{"compound": "BaCaCu2AsP", "space_group": "C2/m", "method": "r²SCAN", "DOS within ~0.4 eV of EF [states/eV per atom]": 0.146}